DFT results

Interstitial Li in diamond cubic Si [Fd-3m] (charge +1, no free-carrier scattering, 1e20 defects/cm³) was studied in PBEsol (partly with r2SCAN force constants) + T-matrix and Boltzmann transport (remark: the same calculation in r2SCAN missed its lab check on dopants that give free carriers), where its lattice thermal conductivity at 200 K equals 192 W/(m K), its lattice thermal conductivity at 400 K equals 79.8 W/(m K) and its lattice thermal conductivity at 600 K equals 50.2 W/(m K). Ag on Ga's site in wurtzite GaN [P63mc] (charge -2, no free-carrier scattering, 1e20 defects/cm³, averaged over directions) was studied in PBEsol (partly with r2SCAN force constants) + T-matrix and Boltzmann transport (remark: the same calculation in r2SCAN missed its lab check on dopants that give free carriers; the defect's scattering is probably a little low), where its lattice thermal conductivity at 200 K equals 124 W/(m K), its lattice thermal conductivity at 400 K equals 70.9 W/(m K) and its lattice thermal conductivity at 600 K equals 52.3 W/(m K). Within HSE06 (partly with r2SCAN force constants) + T-matrix and Boltzmann transport, the point defect W_Al in alpha-Al2O3 [R-3c] (charge state 0, 3 unpaired spins, defect concentration 1e20 cm⁻³, isotropic average) (remark: the same calculation in r2SCAN missed its lab check; leaves out scattering by the defect's spin or reorientation; may not be converged in the phonon mesh) is found to have a lattice thermal conductivity at 200 K of 37.3 W/(m K), a lattice thermal conductivity at 400 K of 19.0 W/(m K) and a lattice thermal conductivity at 600 K of 13.3 W/(m K). Within PBEsol (partly with r2SCAN force constants) + T-matrix and Boltzmann transport, the point defect N_i in cubic BAs [F-43m] (N_defect = 1e20 cm^-3, charge state -1, free-carrier scattering omitted) (remark: the same calculation in r2SCAN missed its lab check on dopants that give free carriers; from a small supercell, whose images affect the defect strongly; rough, as an atom is too loosely held to be harmonic; rough, as it relaxed to another structure than r2SCAN's; that move may be an artifact of one k-point; rough, as its distortion may be an artifact of one k-point) is found to have a lattice thermal conductivity at 200 K of 252 W/(m K), a lattice thermal conductivity at 400 K of 159 W/(m K) and a lattice thermal conductivity at 600 K of 125 W/(m K).